orthorhombic Sc-Ni-Ir compound Sc₆NiIr₅ [Cmmm] was studied in r2SCAN, where its g(EF) equals 0.31 per eV per atom.

Within r2SCAN, monoclinic Ni-In-Ga compound Ni₄In₃Ga₂ [C2/m] is found to have a g(EF) of 0.39 per eV per atom.

Within r2SCAN, trigonal LaAl₂Ge₂ (lanthanum aluminum germanide) [P3̄m1] is found to have a g(EF) of 0.35 per eV per atom.

orthorhombic BaAg₂ScSe₄ (barium silver scandium selenide) [I222] was studied in r2SCAN+rVV10, where its g(EF) equals 0.27 per eV per atom.

Within r2SCAN, orthorhombic Ca-Ti-Bi compound CaTi₃Bi₄ [Fmmm] is found to have a g(EF) of 0.34 per eV per atom.

Within r2SCAN, tetragonal Hf-Ti-Ir compound HfTiIr₆ [P4/mmm] is found to have a g(EF) of 0.71 per eV per atom.

Within r2SCAN, monoclinic La-Mg-Rh compound La₄Mg₃Rh₂ [P2/m] is found to have a g(EF) of 0.63 per eV per atom.

Within r2SCAN+U, MgZn2Fe3O8 [R-3m] is found to have a g(EF) of 0.43 per eV per atom.